bcc molybdenum, +2.4% uniaxial strain along [001], other dimensions held / r2SCAN+rVV10 / calculated E_gap: 0.00 eV; vs experimental value: unstrained Mo (Im-3m): band gap 0 eV (a metal, no gap)